{"formula": "Ba2Ca2Cd2AsPBi2", "sg": "Cm", "xc": "PBEsol", "formation energy [eV per atom]": -0.9}